DFT results

## reaction Al(CH3CH(CH2)CH3)(iPr-amd)* → Al(CH3CH(CH2)CH3)* + iPr-amd* on Al-terminated θ-CuAl2(001), iPr-amd: N,N'-diisopropylacetamidinate
optB88-vdW//rev-vdW-DF2 results
remark: this method puts whole depositions too far uphill
reaction energy (each species adsorbed separately): 0.32 eV

## Mn at the coincidence heterointerface formed by Ta-terminated trigonal Ta2N(0001) and Cu(111), substitution at the most open Cu site, coverage one solute per 0.72 nm², 13 and 9 surface cells matched, relative rotation 13.9°, Ta2N strained -1.2% and -1.2%
r²SCAN results
remark: not checked against measurements; an idealized interface, with no sites tried inside the Ta2N
segregation energy from a substitutional site in bulk Cu (negative if bound): -0.07 eV

## gas-phase dissociation SiHMe⁻ → SiH⁻ + CH3
ωB97M-V//ωB97X-D3(BJ) results
remark: not checked against measurements
dissociation energy at 0 K: 2.67 eV

## H_i near the SiO2/Si0.75Ge0.25(110) interface, Si0.75Ge0.25 coherently strained to Si, depth 8.5 Å in Si0.75Ge0.25 (interface 2), 2-fold Si coordination for q = +1, 1-fold for q = -1
HSE results
remark: one site in one model
net spin moment (charge state 0): 1 μB
length of the H atom's shortest bond, to Si (charge state 0): 1.593 Å
intrinsic atomic orbital (IAO) charge of the H atom (charge state 0): -0.12 e
largest Hirshfeld spin of one atom, on Ge (charge state 0): 0.22 μB

## Ru-doped Σ13 (510)[001] symmetric tilt grain boundary in bcc Mo, one solute per 0.76 nm² of boundary area
GGA-PBEsol results
remark: only its sign in r2SCAN was checked against measurements
Rice-Wang change in the work of separation per solute atom (negative if embrittling) (solute left where the cleavage finds it): -0.21 eV

## Au/Al(111) (single adatom)
transition-state theory on RPBE with r²SCAN+rVV10's prefactor results
remark: the same calculation in r2SCAN+rVV10 missed its lab check on barriers
rate per path of hopping in the easiest direction (25 °C): 1e+10 s⁻¹
rate per path of hopping in the easiest direction (100 °C): 2.7e+10 s⁻¹

## one Pd atom adsorbed on suspended graphene with an SW(55-77) defect
r²SCAN+rVV10 results
remark: not checked against measurements; the highest hop lies on one face, not in the crossing; assumes that the spin changes freely
barrier to pass through the sheet from where it lands: 4.55 eV

## zinc-blende GaSb [F-43m, cubic], Ge_Ga, atoms exchanged with reservoirs of the pure elements
rev-vdW-DF2 with HSE06 band edges results
remark: an unsure finite-size correction; not checked against measurements
formation energy with Fermi level in mid gap: 0.86 eV
most stable charge with Fermi level in mid gap: 1 e

## amorphous Al2O3 with 7.2 OH per nm², C atom (in C12H31N4W; bonded to 3 H and N; 0.6 Å above the adsorbate-free surface's top heavy atom; one of 3 alike) of reacted W(NtBu)2(NMe2)2 (turned into C12H31N4W (with H from the slab, on O)), coverage 0.45 per nm²
PBEsol ΔSCF on r²SCAN+rVV10 geometries results
remark: its lab check passed, but had no case like this; one small patch, and a learned potential made the glass; the surface is metastable, as it has a lower form; other products may be lower
core-level C 1s binding energy (from the vacuum level of the adsorbate-free surface, calibrated to one measured line): 290.53 eV

## CCN_ads → C2_ads + N_ads on aluminum-terminated Al3Ta(110)
harmonic transition-state theory on rev-vdW-DF2 results
remark: this method missed its lab check on barriers
log10 of the forward rate constant in s⁻¹ (200 °C): -1.7
log10 of the forward rate constant in s⁻¹ (300 °C): 0.8
log10 of the forward rate constant in s⁻¹ (400 °C): 2.6
log10 of the backward rate constant in s⁻¹ (300 °C, per site at unit coverages): 3.5

## amorphous SiO2 surface bearing 4.1 OH groups per nm², bis(ethylcyclopentadienyl)ruthenium adsorbed on a full inhibitor layer of (diethylamino)trimethylsilane (bound by SiMe3(NEt2) + H* → SiC3H9* + C4H11N; 2.8 per nm²), less one molecule per cell,, slab cell with a surface area of 1.45 nm²
transition-state theory on rev-vdW-DF2//r²SCAN+rVV10 results
remark: not checked against measurements; one patch of a glass that a learned potential made; the slab has a lower form; with estimated vibrations
Arrhenius activation energy of molecular desorption (250 °C): 0.63 eV
log10 of the rate constant of molecular desorption in s⁻¹ (150 °C): 10.7
log10 of the rate constant of molecular desorption in s⁻¹ (250 °C): 12.1
log10 of the rate constant of molecular desorption in s⁻¹ (350 °C): 13.1

## the reaction CF4* → CF3* + F* on Rh(111)
rev-vdW-DF2 results
C-F distance in the transition state (breaking bond): 2.33 Å
magnitude of the transition state's imaginary frequency (rigid slab): 123 cm-1
net Bader charge on the adsorbate in the transition state: -0.51 e
zero-point correction to the forward barrier: -0.10 eV

## free-standing (001) slab of polar orthorhombic (Pca21) ZrO2 with 6 cation layers, polar axis along c, 4 H2O adsorbed on each surface and 1 H⁺ transferred from the positive to the negative surface per 27 Å² cell
r²SCAN+rVV10 results
remark: not checked against measurements
spacing between cation layers 1 and 2 (counted from the polarization's positive face): 2.536 Å
spacing between cation layers 2 and 3 (counted from the polarization's positive face): 2.530 Å
spacing between cation layers 3 and 4 (counted from the polarization's positive face): 2.537 Å
spacing between cation layers 4 and 5 (counted from the polarization's positive face): 2.545 Å
spacing between cation layers 5 and 6 (counted from the polarization's positive face): 2.522 Å

## the reaction Al(CH3)3Cl* → Al(CH3)2Cl* + CH3* on Ru(0001)
RPBE//rev-vdW-DF2 results
remark: a bond is so stretched that an adsorbate may be little more than its pieces; the path may not begin at the reactant's pose; only an estimate, as no saddle converged; further bonds break past the saddle
activation barrier from the adsorbed reactant: 1.13 eV

## layered hexagonal (held flat) Ga0.75Sc0.25N with O on 12.5% of the anion sites and compensating vacancies on 4.17% of the cation sites, stress-free, one quasi-random Ga34Sc12N42O6 cell
r²SCAN+rVV10 results
remark: not checked against measurements
energy relative to the wurtzite phase: 235.8 meV per formula unit

## amorphous In-Ga-Zn oxide (In:Ga:Zn = 2:2:1), Ga atom (bonded to 4 O at 1.83 to 1.91 Å), defect-free, quenched sample 1
LAK on r²SCAN geometries results
remark: such values missed their lab check; a learned potential made the glass
quadrupole coupling C_Q of ⁷¹Ga: 15.8 MHz

## gas-phase reaction IrH(PF3)4 → Ir(PF3)4 + H
rev-vdW-DF2//PBE0-D3(BJ) results
remark: not checked against measurements
reaction enthalpy at 298 K: 335.7 kJ/mol

## adsorbed cyclo[C(CH2CH3)CH2CH2CH2CH] on the Si-terminated CoSi2(111) surface
detailed balance with unit sticking on r²SCAN+rVV10//rev-vdW-DF2 results
remark: the same calculation in rev-vdW-DF2 missed its lab check on binding energies
log10 of the desorption rate constant in s⁻¹ (200 °C): 9.4
log10 of the desorption rate constant in s⁻¹ (300 °C): 10.6
log10 of the desorption rate constant in s⁻¹ (400 °C): 11.4

## BN [F-43m], Cr on B's site, in its lowest form at each charge
DD-r²SCAN results
remark: not checked against measurements
relaxation volume (charge +1, Fermi level at the valence band top): 9.3 Å³
relaxation volume (charge +1, Fermi level at the conduction band bottom): 9.9 Å³
slope of the formation energy with tensile biaxial strain in the (001) plane (charge +1, Fermi level at the valence band top): -373 meV/%
slope of the formation energy with tensile strain under uniaxial stress along [110] (charge +1, Fermi level at the valence band top): -188 meV/%

## aqueous conversion of [Zn(H3SiO4)2(H2O)3] (trigonal bipyramidal, singlet, ligand bound by 2 O, protonated at O ×6) to [Zn(H3SiO4)2(H2O)4] (octahedral, singlet, ligand bound by 2 O, protonated at O ×6), balanced by liquid water; ligand, in any protonation state: silicate
ωB97M-V/SMD//B3LYP-D4 with no outer waters results
remark: not checked against measurements
standard Gibbs energy change at 25 °C: 5.9 kJ/mol

## gas-phase reaction SiMe3(OiPr) → SiHMe3 + Me2CO
transition-state theory on PBE0-D3(BJ) results
remark: not checked against measurements
log10 of the high-pressure rate constant in s⁻¹ (200 °C): -18.3
log10 of the high-pressure rate constant in s⁻¹ (300 °C): -12.8
log10 of the high-pressure rate constant in s⁻¹ (400 °C): -8.9

## Al5W [P6322], Cl on Al's site, the 2b Al site
PBEsol + defect scattering theory results
remark: not checked against measurements; only the initial slope, as a whole at.% may add far less
residual resistivity in the dilute limit (averaged over directions): 15.4 μΩ cm per at.%

## monoclinic InAl7N8 [Cm, monoclinic], As_N, ordered-alloy cell, site 2a, Al coordination number 4, mean interatomic distance to these Al atoms 1.94 Å
r²SCAN results
remark: this charge state isn't settled
Bader charge of the As atom (defect charge +2): -1.27 e

## loss of F⁻ from CHF2CHF on gas-phase electron attachment to leave neutral CHF2CH, parent molecule: 1,2,2-trifluoroethyl radical
CCSD(T)//ωB97X-D3(BJ) results
remark: not checked against measurements
thermochemical threshold energy at 0 K: 1.79 eV